When the (100) surface plane of LiSbTe₂ (P4̄2₁m) (14.6 Å slab) is calculated with HSE, the calculated lowest direct bandgap is 1.067 eV.
We ran PET-OMat-S (machine-learned potential) on CdPbTe₂ (R3̄m) and found that its lowest zone-center optical phonon frequency (negative if imaginary) is 30.56 cm⁻¹.
When the (112̄0) surface plane of As₂In₂Sr (P6₃/mmc) (8.6 Å slab) is calculated with GGA-PBEsol, the electron affinity (EA) is 3.5 eV.
We ran revPBE+D3(BJ) on SSeSn (P1) (remark: doubtful: it includes the strain energy of another functional's geometry) and found that its E_form is -0.5 eV/atom.
We ran LDA on the (001) surface of CaZnF4 (I41/a) (8.2 Å film) and found that its VBM depth below vacuum is 8.5 eV.
We ran HSE06@PBE on a two-dimensional (2D) nanosheet of ordered Sn₀.₅Ge₀.₅S (P2₁/m) (2L) and found that its VBM depth below vacuum is 4.9 eV.
When the (001) surface plane of γ-CuTi (P4/nmm) (5.9 Å slab) is calculated with LDA, the DOS near E_F (about ±0.2 eV) is 2.361 states/eV per atom.
We ran GGA-PBEsol on a neutral native Nb interstitial (Nbᵢ) in ordered Ta₁.₅Nb₀.₅O₅ (Amm2) (pure-element reservoirs, 28-atom supercell) and found that its E_form is 2.6 eV.